First-principles data

compound  space group  case  functional  remark  result
Ca2AlTaO6  P21/c  -  HSE06  -  calculated E_g 5.91 eV
Zr2Se3Te  Cm, no. 8  -  LDA  -  near-Fermi-level density of states (DOS, window half-width ≈ 0.4 eV) 0.196 states/eV per atom
AgNO3  R-3c  neutral N vacancy, 30-atom cell, from the pure elements  r2SCAN  -  E_form 2.37 eV
Sc3Te4  C2/m, no. 12  -  HSE06  doubtful: it includes the strain energy of another functional's geometry  formation energy -1.45 eV per atom